Calculated properties

Q: What does RPBE//rev-vdW-DF2 give for the elementary step *RuO(Me-amd) → *RuO + *Me-amd on Ru(10-11) (Me-amd: N,N'-dimethylacetamidinate) (remark: this method puts whole depositions too far uphill)?
A: The reaction energy (each species adsorbed separately) is -0.20 eV.

Task: estimate the PBEsol on r²SCAN geometries result for an extra Zn atom in amorphous SiOₓ with x = 1.75 (charge 0, mean over cells) (remark: not checked against measurements; the glass is a bond-switching model).
Answer: barrier to migrate 10 Å from its lowest site 0.95 eV

Q: What does PBE0-D3(BJ)//ωB97X-D3(BJ) give for the gas-phase oxidative addition Ir(hfac)(CO)2 + H2 → IrH2(hfac)(CO)2 (hfac: hexafluoroacetylacetonate) (remark: the same calculation in ωB97M-V missed its lab check on transition metals' reaction enthalpies)?
A: The reaction enthalpy at 298 K is -7.5 kJ/mol.

Task: estimate the harmonic transition-state theory on optB88-vdW//rev-vdW-DF2 result for the reaction Ta(N(CH3)2)* → Ta(CH3NCH2)* + H* on Al-terminated Al3Ta(110) (remark: the same calculation in rev-vdW-DF2 missed its lab check on barriers; the barrier may be too low, as DFT didn't follow the whole path).
Answer: log10 of the forward rate constant in s⁻¹ (200 °C) 7.7, log10 of the forward rate constant in s⁻¹ (300 °C) 8.4, log10 of the forward rate constant in s⁻¹ (400 °C) 8.8 and log10 of the backward rate constant in s⁻¹ (300 °C, per site at unit coverages) 10.8

Task: estimate the r²SCAN ΔSCF result for the O atom (of those within 4 Å) whose 1s level changes most at an O vacancy holding one H (charge +1) in amorphous In-Ga oxide (In:Ga = 2:1) (remark: not checked against measurements; a learned potential made the glass; some sites include a lasting rearrangement of the glass).
Answer: scatter (1σ) of the core-level O 1s binding-energy shift (over 5 sites) 0.42 eV

Task: estimate the r²SCAN+rVV10 result for an inhibitor layer of benzenethiol (bound by PhSH → C6H5* + S* + ½ H2) on clean molybdenum (110) surface (supercell area 1.54 nm², surface density 0.7 molecules per nm²) (remark: the first product reacted further; this form may be reached only by further steps).
Answer: mean length of the C-Mo bonds to the surface 2.32 Å, mean Bader charge of a molecule's largest adsorbed fragment -1.49 e and change in the cell's dipole moment from the uninhibited surface (positive if its positive end points outward) 0.38 e Å

Task: estimate the DFT-r2SCAN result for antipolar orthorhombic (Pbca) HfO2 with Ba on 3.12% of the cation sites and compensating vacancies on 1.56% of the O sites (clamped to the polar phase's (111) plane at +1% biaxial strain, in its own lowest orientation, one quasi-random Hf31BaO63 cell) (remark: not checked against measurements).
Answer: energy relative to the polar Pca21 film -10.9 meV per formula unit

Task: estimate the PBE0-D3(BJ)//ωB97X-D3(BJ) result for the product complex of the gas-phase protolysis RuCp2 + HI → RuCpI + CpH (spin multiplicity 1) (remark: not checked against measurements).
Answer: enthalpy at 298 K relative to the separated reactants 7.7 kJ/mol

Q: What does LAK on r²SCAN geometries give for an O atom (bonded to 1 Ga and 2 Zn at 1.83 to 1.93 Å) in a-InGaZnO4 (melt-quench model no. 4, without defects) (remark: such values missed their lab check; a learned potential made the glass)?
A: The quadrupole coupling C_Q of ¹⁷O is 4.77 MHz.

Task: estimate the B2GP-PLYP-D3(BJ)//ωB97X-D3(BJ) result for the gas-phase ion-pair formation e⁻ + Si(vinyl)F → Si(vinyl)⁺ + F⁻ + e⁻ (remark: not checked against measurements).
Answer: thermochemical threshold energy at 0 K 9.64 eV

Q: What does transition-state theory on r²SCAN+rVV10 give for tetrakis(dimethylamido)hafnium adsorbed on a full inhibitor layer of hexafluoroacetylacetone (enol) (bound by Hhfac → C5HO2F6* + ½ H2; 2.0 per nm²) on clean tungsten (110) surface (in-plane cell area 1.48 nm²) (remark: not checked against measurements; with estimated vibrations)?
A: The Arrhenius activation energy of molecular desorption (250 °C) is 0.97 eV, the log10 of the prefactor of molecular desorption in s⁻¹ (250 °C) is 19.1, the log10 of the rate constant of molecular desorption in s⁻¹ (150 °C) is 7.6, the log10 of the rate constant of molecular desorption in s⁻¹ (250 °C) is 9.8 and the log10 of the rate constant of molecular desorption in s⁻¹ (350 °C) is 11.3.

Task: estimate the r²SCAN+rVV10 result for a surface Si atom (bonded to 2 Si and 3 Ti, and to O of the adsorbate; 0.1 Å above the adsorbate-free surface's top heavy atom) beside reacted N2O (split into N2 (on Ti) and O (on Si and Ti)) on bare C54-TiSi2(001) (coverage 0.64 per nm²) (remark: the thin slab distorts; the surface is metastable, as it has a lower form; other products may be lower).
Answer: shortest bond length Si-Si 2.51 Å, longest bond length Si-Si 2.55 Å, shortest bond length Si-Ti 2.65 Å, longest bond length Si-Ti 2.85 Å and bond length Si-O (to the adsorbate) 1.67 Å

Task: estimate the r²SCAN ΔSCF on r²SCAN+rVV10 geometries result for a Si atom (in C3H7ClSi; bonded to C and Cl, and to 2 O of the surface) of the adsorbed product of the step O-H* + O-Si(nPr)Cl2* → (O)2Si(nPr)Cl* + HCl (earlier: Si(nPr)Cl3 binds at O-H and loses Cl as HCl) on am-SiO2 with a surface OH concentration of 4.1 per nm² (0.69 nm⁻² coverage) (remark: its lab check passed, but had no case like this; one small patch, and a learned potential made the glass; the surface is metastable, as it has a lower form; the product may have lower forms).
Answer: core-level Si 2p3/2 binding energy (from the vacuum level of the adsorbate-free surface, calibrated to one measured line) 108.50 eV, core-level Si 2p3/2 binding-energy shift (relative to the substrate's own line) -0.36 eV, initial-state part of the Si 2p3/2 shift (relative to the substrate's own line) -0.20 eV and final-state (screening) part of the Si 2p3/2 shift (relative to the substrate's own line) -0.16 eV

Q: What does DFT-PBEsol give for a Zr substitutional (Zr_Ge) in diamond-cubic Ge in Fd-3m (neutral charge state, relaxed off-site Zr configuration) (remark: from a small supercell, whose images affect the defect strongly; the host's gap nearly or wholly closes in this functional)?
A: The stretching force constant between Zr and Ge (the 3 nearest Ge among the neighbors of Zr and of its starting site) is 8.9 eV/Å², the stretching force constant between Zr and Ge (the 4th nearest Ge among the neighbors of Zr and of its starting site) is 2.0 eV/Å² and the stretching force constant between Zr and Ge (the 5th to 7th nearest Ge among the neighbors of Zr and of its starting site) is 0.9 eV/Å².

Task: estimate the r²SCAN+rVV10//rev-vdW-DF2 result for the sublimation 1/2 Al2(NMe2)4(Me)2(s) → AlC5H15N2(g) (disordered molecular solid treated as ordered, P21/c symmetry, primitive cell of 4 formula units, packing assumed from the corresponding gallium compound) (remark: the same calculation in rev-vdW-DF2 missed its lab check on differences between like compounds).
Answer: static sublimation energy (no vibrations) 168.2 kJ/mol and sublimation enthalpy at 298 K (estimated as the static energy minus 2RT) 163.2 kJ/mol

Q: What does DFT-HSE06 give for a Ni-for-Zr substitution (Ni_Zr) in baddeleyite (ZrO2)?
A: The distance from the Ni atom to its nearest neighbour, O (charge -2) is 1.98 Å, the displacement of the Ni atom from the lattice site (charge -2) is 0.26 Å, the distance from the Ni atom to its nearest neighbour, O (charge -3) is 1.95 Å and the displacement of the Ni atom from the lattice site (charge -3) is 0.82 Å.

Task: estimate the PBE0-D3(BJ)/SMD//B3LYP-D4 result for Sn-O cleavage by aqueous HO2⁻ (O-O bond preserved) in a Sn(OH)3-OSn(OH)3 cluster representing SnO2 (3 extra explicit H2O, [etchant] = 1 M, incoming ligand coordinates to the metal first) (remark: this method missed its lab check; the metal has fewer neighbors than in many solids, so may react far more easily than its film; the metal may hold too few waters; ωB97M-V's barriers on metals are below measured ones; forms with a further bridge, which can be much lower, were left out).
Answer: Gibbs energy barrier at 25 °C (largest rise from the reactants or any minimum reached first) 36.3 kJ/mol and log10 of the Eyring rate per bond in s⁻¹ (25 °C, 1 mol/L of etchant) 6.4

Q: What does LAK on r²SCAN geometries give for an O atom (bonded to 1 In and 3 Zn; 3.49 Å from the defect) at interstitial H (charge -1; as a hydroxyl; nearest metals Zn at 2.3 Å, In at 2.4 Å, In at 2.7 Å, In at 2.8 Å and In at 3.0 Å) in amorphous In-Ga-Zn oxide (In:Ga:Zn = 3:1:2) (remark: such values missed their lab check; a learned potential made the glass; metals trap two of the electrons, and in HSE06 such forms are almost never as stable as charge +1; includes a lasting rearrangement of the glass)?
A: The quadrupole coupling C_Q of ¹⁷O is -2.16 MHz.

Task: estimate the DFT (LDA) result for orthorhombic Pca2₁ Hf0.75Zr0.25O2 (cell relaxed to zero stress, single Hf24Zr8O64 SQS, all units switched together through Pbcm, oxygen penetrating the cation planes) (remark: not checked against measurements).
Answer: switching barrier 157.1 meV per formula unit and spontaneous polarization (half the charge switched along c) 67.1 μC/cm²

Q: What does B3LYP-D4/C-PCM give for the first transition state in the aqueous cleavage of the Ge-Ge bond of Ge(GeH3)(OH)2-GeH3 (a cluster model of germanium) by HF with H3O⁺ (3 further explicit waters, etchant at 1 mol/L, its parts already together, associative path; at this point: Ge-F forms and 2 H transfers)?
A: The Ge-Ge distance (bond to the leaving group) is 2.437 Å, the magnitude of the imaginary frequency is 126 cm-1, the Ge-F distance (forming bond) is 2.227 Å and the angle between the forming bond and the bond to the leaving group is 84 degrees.

Task: estimate the RPBE ΔSCF on r²SCAN+rVV10 geometries result for a C atom (in C8H12Pt; bonded to H and 2 C, and to Ru of the surface; C-C 1.46 to 1.47 Å, C-surface Ru 2.16 Å) of reacted Pt(MeCp)Me3 (split into C8H12Pt (on Al and Ru), CH3 (on Al and Ru) and H (on Ru)) on bare RuAl(110) (coverage 1.00 per nm²) (remark: not checked against measurements; other products may be lower).
Answer: core-level C 1s binding-energy shift (relative to C bonded to H, 2 C and Pt in gaseous Pt(MeCp)Me3, 1.43, 1.43 and 2.33 Å from its heavy neighbours, after adding the adsorbate-free surface's work function) -0.90 eV

Task: estimate the ωB97M-V//ωB97X-D3(BJ) result for the gas-phase dissociative electron attachment e⁻ + NiMe2 → NiMe⁻ + CH3 (remark: not checked against measurements; a ground state's spin is unsure).
Answer: thermochemical threshold energy at 0 K 1.44 eV

Q: What does ωB97X-D3(BJ) give for the pre-reaction complex of the gas-phase reaction HfI4 + Si(OH)(OSiH3)3 → Hf(OH)I3 + SiI(OSiH3)3 (singlet; second reactant: a molecular model of a lone silanol; surface modeled: silica)?
A: The entropy at 298 K and 1 bar relative to the separated reactants is -228.2 J/(mol K), the Hf-O distance (additional bond between the two reactants) is 2.33 Å, the Hf-O Mayer bond order (additional bond between the two reactants) is 0.28 and the total Hirshfeld charge on the first reactant's atoms is -0.19 e.

Q: What does r²SCAN+rVV10 give for a 3-layer stack of GaS in AbbA BccB AbbA stacking (stacking sequence read from the bottom up, capital letters denote anions) (remark: not checked against measurements)?
A: The mean electrostatic potential at layer 2's atoms minus layer 1's (from the bottom) is -4.9 mV, the electron transfer upward from layer 1 to layer 2 is 0.50 ×10¹² cm⁻², the mean electrostatic potential at layer 3's atoms minus layer 2's (from the bottom) is 4.9 mV and the electron transfer upward from layer 2 to layer 3 is -0.50 ×10¹² cm⁻².